Computed values

Ca2CuSn2As (space group R3m, rhombohedral) | r²SCAN | magnetic moment: 0.00 μB/atom
InSn3Sb (space group C2/m, monoclinic) | r2SCAN+rVV10 | density: 5.61 g/cm³ | cohesive energy: 3.19 eV/atom | states at Fermi level: 0.013 per eV per atom
MgB2C2 (space group Pnnm) | HSE06 | calculated least direct gap: 2.61 eV
Ba2CuTaO6 (space group Fm-3m, cubic) | r2SCAN+U | shear modulus: 87 GPa | Young's modulus: 218 GPa